We ran r²SCAN on YMg5Ni2 intermetallic [Immm, #71] (remark: metallic, and in good metals electrons carry most of the heat) and found that its bulk over shear modulus is 2.30, its longitudinal sound speed is 5.23 km/s, its transverse sound speed is 2.74 km/s, its mean sound speed is 3.07 km/s, its Debye temperature is 338 K and its minimum lattice thermal conductivity is 0.82 W/(m K).

When Pt6B [Fddd] is calculated with r²SCAN (remark: metallic, and in good metals electrons carry most of the heat), the bulk over shear modulus is 7.41, the longitudinal sound speed is 3.88 km/s, the transverse sound speed is 1.31 km/s, the mean sound speed is 1.49 km/s, the Debye temperature is 183 K and the minimum lattice thermal conductivity is 0.61 W/(m K).

We ran r²SCAN on Y2Ni3PtP4 [P-4m2] (remark: metallic, and in good metals electrons carry most of the heat) and found that its bulk over shear modulus is 2.60, its longitudinal sound speed is 5.61 km/s, its transverse sound speed is 2.83 km/s, its mean sound speed is 3.17 km/s, its Debye temperature is 384 K and its minimum lattice thermal conductivity is 1.0 W/(m K).

When chromium manganese carbide (Cr2Mn3C2) [C2/c, #15] is calculated with r²SCAN (remark: metallic, and in good metals electrons carry most of the heat), the bulk over shear modulus is 1.58, the longitudinal sound speed is 6.29 km/s, the transverse sound speed is 3.69 km/s, the mean sound speed is 4.09 km/s, the Debye temperature is 561 K and the minimum lattice thermal conductivity is 1.6 W/(m K).